Simulation summary

[r2SCAN-L] CO2-III, uniaxial [100] strain of +1.2%: electron effective mass = 0.74 m_0
[r²SCAN] RbCaCO3F (space group P-6m2): electron effective mass = 0.57 m_0
[GGA-PBEsol] Be2Zn5S4Se3 (space group R3m): electron effective mass = 0.18 m_0
[MS-B86bl] orthorhombic ZnSiN2 (space group Pna21), +4.5% shear deformation between [001] and [100]: electron effective mass = 0.33 m_0
[optB88-vdW] CsInSe (space group P4/nmm): electron effective mass = 0.45 m_0
[HISS+SOC] SnHg4SeTe4 (space group Imm2): electron effective mass = 0.30 m_0
[LDA] Sr4BaS5 (space group I4/mmm): electron effective mass = 0.41 m_0
[LDA] CBr4 (space group C2/c), pressurized to 8 GPa: electron effective mass = 1.67 m_0
[rVV10] C14H14N4O4 (space group P-1) (remark: doubtful): electron effective mass = 3.76 m_0
[MS1] InAl5P2As4 (space group P3m1), pressurized to 1 GPa: electron effective mass = 0.35 m_0
[LAK] Ge2H12B2N2 (space group P21/c): electron effective mass = 0.71 m_0
[vdW-DF3-opt1] Bi2WO6 (space group Aea2), (100) in-plane biaxial strain of +2%: electron effective mass = 0.99 m_0
[r²SCAN] Tl2NbO3F (space group I4mm) (remark: doubtful): electron effective mass = 0.48 m_0
[r2SCAN+D3(BJ)] Sn4GeS4Se6 (space group P3m1): electron effective mass = 0.54 m_0
[r²SCAN] TlGeBiI6 (space group P312), on the lattice of CsGeBiI6 (remark: doubtful): electron effective mass = 0.39 m_0
[optB88-vdW] AlAsSiS (space group P3m1), +1% biaxial strain in the (0001) plane, other dimensions held: electron effective mass = 0.58 m_0